α-cristobalite SiO2(101) slab bearing 4.9 single silanols (≡Si-OH) per square nanometer of surface, gain peak (mostly the antisymmetric Si-H stretch of SiH2 bonded to I and O) in the infrared difference spectrum (after less before, reacting groups only, field normal to the surface, 20 cm-1 line width) of the step O-H* + SiH2I2 → O-SiH2I* + HI, 1.6 nm² cell
functional: r2SCAN+rVV10
remark: such values missed their lab check in r2SCAN+rVV10; the product may have lower forms
ω_harm: 2277 cm^-1

diamond cubic Si (Fd-3m), interstitial C next to interstitial H, charge +1, Cs symmetry, local vibrational mode: the 2nd highest of 7, a bend or wag of H across its bond to C
functional: r²SCAN
harmonic vibrational wavenumber: 1073 cm^-1
ω_harm (64-site cell, 1 k-point): 1087 cm^-1
ω_harm (¹²C → ¹³C at the defect's C): 1071 cm^-1

bare β-Si3N4(0001), band of the symmetric C-H stretch of CH3 bonded to C (3 modes per cell) at the reacting site after the step Hf(NEtMe)4 → Hf(NEtMe)3* + NEtMe*, 1.5 nm² cell
functional: r2SCAN+rVV10
remark: such values missed their lab check in r2SCAN+rVV10; the product may have lower forms
intensity-weighted harmonic frequency ΣI_iω_i/ΣI_i: 3014 cm^-1
0→1 transition wavenumber (Morse oscillator estimate): 2886 cm^-1
harmonic frequency of the deuterated isotopologue (D replacing H): 2164 cm^-1